DD-PBE0 predicts that diffusion of the O vacancy in bulk monoclinic HfO2 (charge 0) (remark: the same calculation in r2SCAN missed its lab check; not relaxed in its magnetic state) has a migration barrier of the O vacancy of 2.08 eV.